r2SCAN molecular dynamics gives one impact of a neutral 25 eV Ar atom on α-cristobalite SiO2(101) with 4.9 single silanols per nm², after adding 2.5 HF per nm² (incident along the normal, aimed at a point 0.1 Å from the highest Si atom, on a line that passes 0.65 Å from F 0.4 Å above the top and 0.10 Å from Si 1.1 Å below the top, slab at 0 K, depths below the host's highest atom, negative above it) (remark: one trajectory, not a mean) a nearest-neighbor distance of the projectile at t = 64.2 fs of 2.55 Å, a nearest-neighbor distance of the projectile at t = 104.7 fs of 2.95 Å, a nearest-neighbor distance of the projectile at t = 148.2 fs of 2.65 Å, a nearest-neighbor distance of the projectile at t = 193.2 fs of 2.71 Å and a nearest-neighbor distance of the projectile at t = 238.2 fs of 3.43 Å.